formula	functional	result
HfS2(0001) on HgCdTe2(100) [zincblende (110)]	r2SCAN+rVV10 with HSE06 band edges	valence-band edge of HfS2 above that of HgCdTe2 -1.52 eV; conduction-band edge of HfS2 above that of HgCdTe2 -0.108 eV
ferroelectric orthorhombic ZrO2(100) on Cs2PtCl6(100)	r2SCAN+rVV10 with HSE06 band edges	valence-band edge of ZrO2 above that of Cs2PtCl6 -0.896 eV; conduction-band edge of ZrO2 above that of Cs2PtCl6 1.45 eV